RPBE ΔSCF on r²SCAN+rVV10 geometries run on bare RuAl(110), surface Ru atom (bonded to 6 Al and 4 Ru, and to F of the adsorbate; level with the adsorbate-free surface's top heavy atom) beside adsorbed atomic F, coverage 1.00 per nm² (remark: its lab check passed, but had no case like this) finished: Ru 3d5/2 BE shift from the substrate signal = -0.15 eV